| formula | method | remark | energy of the quartet relative to the doublet [kJ/mol] |
|---|---|---|---|
| gaseous Ru((CH3)3CNH)F4 | PW6B95-D3(BJ)//ωB97X-D3(BJ) | - | 31.3 |
| gaseous Rh(OOH)F5 | PW6B95-D3(BJ)//ωB97X-D3(BJ) | spin-contaminated; a ground state's spin is unsure; a species has a lower, rearranged form | 1.0 |